NTa (space group No. 189), substitutional Zn impurity at the Ta site (6-fold site), site fraction 1/18
functional: r²SCAN
a-axis length: 5.204 angstrom
length of lattice vector c: 2.906 angstrom
average of the 6 shortest interatomic distances from the doping site: 2.202 angstrom
lattice volume change on a per-atom basis: 0.012 %

La6NOSn2 (space group No. 225), substitutional As impurity at the N site, site fraction 1/4
functional: r²SCAN
a-axis length: 10.31 angstrom
average of the 6 shortest interatomic distances from the doping site: 2.785 angstrom
lattice volume change on a per-atom basis: 4.294 %

AsCu3Se4 (space group No. 121), substitutional Fe impurity at the As site, site fraction 1/4
functional: r²SCAN
a-axis length: 5.542 angstrom
length of lattice vector c: 11.03 angstrom
average of the 4 shortest interatomic distances from the doping site: 2.372 angstrom
lattice volume change on a per-atom basis: -1.106 %

ordered In0.75Ga0.25Sb (space group No. 121), substitutional B impurity at the Ga site, site fraction 1/4
functional: r²SCAN
a-axis length: 6.405 angstrom
length of lattice vector c: 12.71 angstrom
average of the 4 shortest interatomic distances from the doping site: 2.363 angstrom
lattice volume change on a per-atom basis: -2.699 %

CSi3 (space group No. 63)
functional: r²SCAN
a-axis length: 7.051 angstrom
lattice parameter b: 9.916 angstrom
length of lattice vector c: 3.402 angstrom
crystal density: 2.688 g/cm3
average nearest-neighbor distance: 1.935 angstrom
minimum nearest-neighbour distance: 1.916 angstrom

CoCu2RuTi4 (space group No. 99)
functional: r²SCAN
a-axis length: 3.087 angstrom
length of lattice vector c: 11.91 angstrom

ullmannite-type IrSbSe (space group No. 198), substitutional Ge impurity at the Sb site, site fraction 1/8
functional: r²SCAN
a-axis length: 6.203 angstrom
average of the 4 shortest interatomic distances from the doping site: 2.539 angstrom
lattice volume change on a per-atom basis: -1.292 %

B2Ru (space group No. 59), substitutional Sb impurity at the Ru site, 12.5% Sb substitution
functional: r²SCAN
a-axis length: 2.911 angstrom
lattice parameter b: 4.706 angstrom
length of lattice vector c: 4.074 angstrom
average of the 8 shortest interatomic distances from the doping site: 2.324 angstrom
lattice volume change on a per-atom basis: 3.579 %